Simulation summary

Q: What does AM05 give for the (100) facet of LaRhPdSi$_{2}$ (No. 119) (d$_{slab}$ = 8.3 Å) (remark: doubtful: it includes the strain energy of another functional's geometry)?
A: The surface energy is 1.6 J/m2.

Q: What does DFT-PBEsol give for the (110) facet of ScAgZn$_{2}$ (No. 216) (d$_{slab}$ = 6.8 Å)?
A: The surface energy is 1.3 J/m2.

Q: What does r2SCAN+SOC give for the (101) surface of PdZrAs2 (P4/nmm) (14.2 Å film) (remark: doubtful: it includes the strain energy of another functional's geometry)?
A: The surface energy is 1.2 J/m2.

Q: What does DFT-PBEsol give for the (11$\bar{2}$0) facet of CsSrSbBr$_{6}$ (No. 149) (d$_{slab}$ = 15.2 Å)?
A: The surface energy is 0.1 J/m2.

Task: estimate the DFT-PBEsol result for the (010) facet of Sr$_{2}$PdCuAs$_{4}$ (No. 38) (d$_{slab}$ = 11.0 Å).
Answer: surface energy 0.9 J/m2

Task: estimate the PET-OMAD-S (machine-learned potential) result for the (110) surface of Pd8In (I4/mmm) (5.9 Å film).
Answer: surface energy 1.8 J/m2

Q: What does BLYP give for the (11$\bar{2}$0) facet of Nb$_{2}$CSb (No. 166) (d$_{slab}$ = 9.8 Å) (remark: doubtful: it includes the strain energy of another functional's geometry)?
A: The surface energy is 1.3 J/m2.

Task: estimate the DFT-r2SCAN result for the (100) surface of Pb2HfRuO6 (I4/m) (11.3 Å film).
Answer: surface energy 1.2 J/m2

Task: estimate the PET-OMat-S (machine-learned potential) result for the (11$\bar{2}$0) facet of Sc$_{4}$Au$_{2}$CuGa (No. 166) (d$_{slab}$ = 11.7 Å).
Answer: surface energy 1.1 J/m2

Task: estimate the SevenNet-l3i5 (machine-learned potential) result for the (100) surface of YRu2CP (Cmcm) (7.5 Å film).
Answer: surface energy 1.5 J/m2

Q: What does DFT-r2SCAN give for the (100) facet of Pd$_{4}$Au$_{3}$Al (No. 139) (d$_{slab}$ = 4.1 Å)?
A: The surface energy is 1.4 J/m2.

Q: What does DFT-r2SCAN give for the (010) surface of Hf2Se3 (C2/c) (16.7 Å film)?
A: The surface energy is 0.6 J/m2.

Q: What does vdW-DF2 give for the (100) facet of UBiTe (No. 129) (d$_{slab}$ = 4.3 Å) (remark: doubtful: it includes the strain energy of another functional's geometry)?
A: The surface energy is 0.2 J/m2.

Task: estimate the DFT-r2SCAN result for the (11$\bar{2}$0) facet of RbCdInCl$_{6}$ (No. 149) (d$_{slab}$ = 6.7 Å).
Answer: surface energy 0.2 J/m2

Q: What does DFT-r2SCAN give for the (010) facet of ordered K$_{0.6}$Na$_{0.4}$I (No. 71) (d$_{slab}$ = 13.7 Å)?
A: The surface energy is 0.1 J/m2.

Q: What does DFT-r2SCAN give for the (100) facet of CaAgAsO$_{4}$ (No. 82) (d$_{slab}$ = 11.1 Å) (remark: doubtful: it includes the strain energy of another functional's geometry)?
A: The surface energy is 0.5 J/m2.